{"formula": "vacancy-compensated Sc-doped Hf0.5Zr0.5O2 (monoclinic, P21/c) with 6.25% Sc on cation sites and 1.56% vacancies on O sites", "case": "0% biaxial strain relative to the polar phase's (001) plane, lowest-energy orientation for this phase, one Hf15Zr15Sc2O63 SQS cell", "xc": "HSE06 on r2SCAN+rVV10 geometries", "remark": "not checked against measurements", "energy above the polar Pca2_1 film [meV per formula unit]": -54.6}
{"formula": "magnesium-doped tetragonal Hf0.5Zr0.5O2 (space group P42/nmc) with Mg on 3.12% of its cation sites and compensating vacancies on 1.56% of its O sites", "case": "0% biaxial strain relative to the polar phase's (111) plane, lowest-energy orientation for this phase, one Zr16Hf15MgO63 SQS cell", "xc": "DFT-LDA", "remark": "the same calculation in r2SCAN+rVV10 missed its lab check", "energy above the polar Pca2_1 film [meV per formula unit]": 24.3}